Calculations on tetragonal Ba2Fe2OSe2Br2 in I4/mmm with r2SCAN yield a magnetic moment of 0.87 μB per atom.

With r2SCAN, we obtain for monoclinic SrGaTaSe5 in C2/c a mean distance from the Se site to its 2 nearest neighbours of 2.506 Å.

Calculations on monoclinic Co4Al2Si3Ge in Cm with optPBE-vdW yield a volume of 12.8 Å³ per atom.

With HSE06, we obtain for hexagonal ZrPo in P6_3/mmc (+0.5% uniaxial strain along [1-100]) (remark: doubtful) a mean Fermi velocity of 4.124 10⁵ m/s.